{"formula": "W solute atom in the Σ7 (321)/[-111] symmetric tilt GB in face-centred cubic Ir", "case": "solute coverage of one atom per 0.83 nm²", "xc": "r2SCAN", "remark": "this method missed its lab check", "impurity segregation energy from substitutional solution in bulk iridium, energetically most favourable site (negative if bound) [eV]": -0.01}
{"formula": "Mg segregant at the Ta-terminated Ir(111)/WC-type TaN(0001) coincidence interface", "case": "one solute atom per 1.02 nm², with TaN strained 2.7% and 2.7% to fit a 16:13 surface-cell match at 13.9° rotation", "xc": "r2SCAN", "remark": "not checked against measurements; an idealized interface, with no sites tried inside the TaN", "impurity segregation energy from substitutional solution in bulk iridium, energetically most favourable site (negative if bound) [eV]": -0.19}